Computed values

Calculations on TlCu<sub>3</sub>S<sub>2</sub> in C2/m, #12 with DFT-HSE06 yield a lowest optical phonon at the zone centre (negative if imaginary) of -25.17 cm⁻¹.
With rVV10, we obtain for Mg<sub>2</sub>Al<sub>2</sub>S<sub>3</sub>Te<sub>2</sub> in P-3m1, #164 (-2.4% biaxial strain in the (0001) plane, other dimensions held) (remark: without LO-TO splitting) a highest zone-center phonon frequency of 552 cm-1.